Calculated properties

aluminum arsenide AlAs, C atom occupying an Al lattice site, -1 charge state, 1 × 10²⁰ defects per cm³, at 300 K within the relaxation time approximation, excluding scattering by free carriers | r2SCAN + T-matrix and Boltzmann transport (remark: this method missed its lab check on dopants that give free carriers; the defect's scattering is probably a little low) | vibrational frequency below which modes carry 50% of the phonon heat flux 1.9 THz | phonon mean-free-path threshold below which 50% of heat conduction occurs 160 nm
free-standing (-101) slab of monoclinic (P21/c) ZrO2 with 8 cation layers, with 1 adsorbed NH3 per face in a 35 Å² surface unit cell | PBEsol on r2SCAN+rVV10 geometries (remark: not checked against measurements) | γ_surf (mean of both faces, relative to the crystal and free NH3 at 0 K) 0.83 J m-2 | E_form from bulk monoclinic P21/c and free molecular NH3 at 0 K 230.1 meV per cation | mean NH3 uptake energy per molecule, relative to the adsorbate-free film (negative if downhill) -1.121 eV
one Mg atom on suspended single-layer h-BN with a 21.8° tilt GB made of 5-7 rings, N-N bonded, adsorption minimum, atom coming from beneath the sheet | r2SCAN+rVV10 (remark: this method missed its lab check) | z − z_mid, with z_mid the mid-plane of the sheet -1.58 Å
w-Al0.67Sc0.33N:Y with Y at 8.33% of cation sites, (0001) thin film, in-plane biaxial strain -1%, one Al28Sc16Y4N48 quasirandom supercell, homogeneous ferroelectric switching along the path through the planar h-BN-like configuration | r2SCAN+rVV10 | half the switched polarization along c 108.4 μC/cm2 | average anion displacement during polarization switching, measured against the cations 1.081 Å | effective charge per anion over the polarisation reversal path -2.99 e